## a free-standing (111) film of 5 cation layers cut from polar orthorhombic (Pca21) Hf0.5Zr0.5O2, polar axis c, Hf and Zr in alternate planes, with 1 × (F⁻ added on the positive face and H⁺ added on the negative face) per 45 Å² cell
r2SCAN+rVV10 results
remark: not checked against measurements
effective coordination number CN_eff for cation plane 1, starting from the surface with positive polarization charge: 5.9
effective coordination number CN_eff for cation plane 2, starting from the surface with positive polarization charge: 6.7
effective coordination number CN_eff for cation plane 3, starting from the surface with positive polarization charge: 6.8
effective coordination number CN_eff for cation plane 4, starting from the surface with positive polarization charge: 6.8
effective coordination number CN_eff for cation plane 5, starting from the surface with positive polarization charge: 5.9

## unsupported (001) nanosheet comprising 6 cationic layers of t-HfO2 (P42/nmc), indexed on a 3.6 × 3.6 × 5.2 Å cell, in-plane lattice relaxed, with areas as cut, bare
r2SCAN+rVV10 results
remark: not checked against measurements; the film left that phase as it relaxed, and what it became depends on the search
effective coordination number (ECN) in cation layer 1 from the surface, top and bottom averaged: 5.2
effective coordination number (ECN) in cation layer 2 from the surface, top and bottom averaged: 6.3
effective coordination number (ECN) in cation layer 3 from the surface, top and bottom averaged: 6.7

## unsupported 12-cation-layer (010) slab cleaved from ferroelectric o-ZrO2 (Pca21), polar axis c, bare
r2SCAN+rVV10 results
remark: not checked against measurements
effective coordination number (ECN) in cation layer 1 from the surface, top and bottom averaged: 5.4
effective coordination number (ECN) in cation layer 2 from the surface, top and bottom averaged: 6.8
effective coordination number (ECN) in cation layer 3 from the surface, top and bottom averaged: 6.8
effective coordination number (ECN) in cation layer 4 from the surface, top and bottom averaged: 6.8
effective coordination number (ECN) in cation layer 5 from the surface, top and bottom averaged: 6.8
effective coordination number (ECN) in cation layer 6 from the surface, top and bottom averaged: 6.8